Simulation summary

a free-standing (010) film of 6 cation layers cut from antipolar orthorhombic (Pbca) HfO2, indexed on a 10.0 × 5.2 × 5.0 Å cell, at +1.5% biaxial strain, bare
functional: r²SCAN on r²SCAN+rVV10 geometries
remark: not checked against measurements; it may have no barrier to the lower form; only metastable
γ_surf (mean of both faces, relative to the equally strained crystal): 1.77 J/m^2
total energy referenced to the zero-strain bulk monoclinic phase (space group P21/c): 535.0 meV per cation
absolute difference in E_vac between the top and bottom surfaces: 0.00 eV

third transition state in the aqueous cleavage of the Ti-O bond of TiF3-OSi(OH)3 (a cluster model of a silicate of Ti) by HF2⁻, 3 further explicit waters, etchant at 1 mol/L, a path on which the metal first binds the new group; at this point: H transfer
functional: B3LYP-D4/C-PCM
length of the Ti–O bond to the leaving group: 2.106 Å
imaginary frequency magnitude: 570 cm-1

cubic calcium fluoride, H interstitial, charge +1, D2h symmetry
functional: r2SCAN
interatomic distance d_H–F from the defect H, averaged over 2 adjacent F atoms: 1.125 Å
H···F distance from the defect H atom to the nearest acceptor it points toward: 1.126 Å
total spin magnetic moment: 0 μ_B

HfO2/SiO2 on Si0.75Ge0.25(001) strained to Si, Si atom (bonded to 2 H at 1.48 to 1.50 Å, 1 O at 1.65 Å and 1 Ge at 2.38 Å; bonded to the added H; 0.3 Å into the amorphous SiO2 from the Si0.75Ge0.25/SiO2 interface at the channel's lower face) at interstitial H (charge -1; 1.3 Å into the amorphous SiO2 from the Si0.75Ge0.25/SiO2 interface at the channel's lower face) in a stack
functional: r²SCAN ΔSCF on HSE06 geometries
remark: atoms' shifts narrowly missed their lab check; one small model of the interface; the alloy is an ordered stand-in; the frozen core made Si's shifts 12% too large in test molecules; includes this model's interface dipole
Si 2p binding energy shift referenced to the average in the interior of defect-free Si0.75Ge0.25: 0.80 eV

a-InGaZnO4 at a low density of 5.53 g/cm³, H atom (neighbours Ga at 1.60 Å (which has 3 O), Zn at 1.87 Å (4 O), In at 2.44 Å (4 O); nearest O at 2.63 and 2.65 Å) at an O vacancy holding one H (charge 0; as H on metal; the missing O was bonded to 1 In, 1 Ga and 1 Zn; nearest metals Ga at 1.7 Å, Zn at 2.2 Å, In at 2.3 Å, Ga at 2.8 Å and Ga at 3.3 Å)
functional: LAK on r²SCAN geometries
remark: a learned potential made the glass; it may ionize in a larger cell; this form is never the stable one in HSE06
local s spin magnetization inside the PAW sphere: 0.003 electrons

amorphous Ga-Zn oxide (Ga:Zn = 5:1), Ga atom (bonded to 4 O; 2.93 Å from the defect) at an O vacancy holding one H (charge -1; as H on metal; the missing O was bonded to 3 Ga; nearest metals Ga at 1.9 Å, Ga at 2.0 Å, Ga at 2.5 Å, Ga at 2.9 Å and Zn at 3.0 Å)
functional: HSE06 on r²SCAN geometries
remark: such values missed their lab check; a learned potential made the glass; metals trap two of the electrons; includes a lasting rearrangement of the glass
C_Q(⁷¹Ga): 12.1 MHz

amorphous Ga-Zn-O with Ga:Zn = 1:5, Zn atom (with a share of the trapped electrons; neighbours O at 1.79, 1.83 and 2.50 Å; nearest metal Zn at 2.81 Å; 2.21 Å from the defect) at an O vacancy (charge 0; the missing O was bonded to 1 Ga and 2 Zn; nearest metals Ga at 1.5 Å, Zn at 1.5 Å, Zn at 2.2 Å, Zn at 3.2 Å and Zn at 3.6 Å)
functional: LAK on r²SCAN geometries
remark: such values missed their lab check; a learned potential made the glass
C_Q (e²qQ/h) of ⁶⁷Zn: -56.6 MHz
electric-field-gradient (EFG) asymmetry η: 0.02

OH-covered SiO2 (101) surface (α-cristobalite model) with 4.9 (Si-O)3Si-OH groups per nm², etch step (*O)3SiF + HF(g) + NH3(g) → (*O)2SiF2 + *OH + NH3(g) (HF breaking the Si-O back bond, with NH3 as the proton's relay), periodic surface cell, 1.63 nm² in area
functional: RPBE//r²SCAN+rVV10
remark: r2SCAN+rVV10 missed its lab check on barriers
intrinsic activation energy (relative to the adsorbed reactant): 1.43 eV
E_TS relative to the separated reactants: 0.43 eV
E_TS − E_products(ads): 0.15 eV

an extra Ni atom in amorphous Zr2Al2O7, charge 0, mean over cells' lowest sites
functional: r2SCAN
remark: a learned potential made the glass; charge or spin leaves the guest in some cells
Bader charge of Ni: 0.49 e
net spin moment: 1 μ_B

gas-phase ligand-exchange reaction TaHF4 + SiH4 → TaH2F3 + SiH3F
functional: ωB97X-D3(BJ)
length of the reacting Ta–F bond in the first reactant: 1.85 Å
BO_Mayer(Ta–F) of the reacting bond in reactant 1: 1.06
Hirshfeld stockholder charge of the first reactant's tantalum atom: 0.94 e
r(Si-H) for the reacting bond of reactant 2: 1.48 Å
Mayer bond index for the Si-H bond that reacts in the second reactant: 0.96
Hirshfeld charge at the Si center of the second reactant: 0.29 e

gas-phase protolysis Ni(acac)2 + HN(CH3)2 → Ni(N(CH3)2)(acac) + Hacac, Hacac: acetylacetone (enol), acac: acetylacetonate
functional: collision-limit rate theory on r²SCAN-D4//ωB97X-D3(BJ)
remark: the same calculation in ωB97M-V missed its lab check on rates; no saddle was found, and the real rate may be far lower; a ground state's spin is unsure
upper bound on log10(k_∞/cm³ molecule⁻¹ s⁻¹) at 100 °C: -21.9
upper bound on log10(k_∞/cm³ molecule⁻¹ s⁻¹) at 200 °C: -19.0
upper bound on log10(k_∞/cm³ molecule⁻¹ s⁻¹) at 300 °C: -17.1
upper bound on log10(k_∞/cm³ molecule⁻¹ s⁻¹) at 400 °C: -15.8

acid dissociation [FeCl2(H2O)4] ⇌ [FeCl2(OH)(H2O)2]⁻ + H2O + H⁺ in aqueous solution
functional: PBE0-D3(BJ)/SMD//B3LYP-D4 with 12 explicit outer waters
remark: the same calculation in ωB97M-V/SMD missed its lab check; the method's mean absolute error on like measurements is 2.2 log units
pKa (25 °C): 8.1